- hydrogen-passivated Si(100)-2×1 surface with a single H on every dimer atom, surface Si atom (bonded to 2 Si, and to 2 F of the adsorbate; level with the adsorbate-free surface's top heavy atom) beside reacted SF6 (split into F4S (with no bond to the surface) and 2 × F (on Si)), coverage 0.85 per nm²: r²SCAN+rVV10 (remark: other products may be lower) shortest bond length Si-Si 2.33 Å, longest bond length Si-Si 2.35 Å, shortest bond length Si-F (to the adsorbate) 1.60 Å, longest bond length Si-F (to the adsorbate) 1.61 Å